Computed values

According to r2SCAN+rVV10 and r2SCAN, SrAg2SnSeS3 (P1, No. 1) (remark: signs depend on the cell's orientation) has a piezoelectric stress coefficient e11 of -0.12 C m⁻², a piezoelectric stress coefficient e12 of -0.14 C m⁻², a piezoelectric stress coefficient e13 of 0.00 C m⁻², a piezoelectric stress coefficient e14 of -0.03 C m⁻², a piezoelectric stress coefficient e15 of 0.02 C m⁻² and a piezoelectric stress coefficient e16 of 0.09 C m⁻².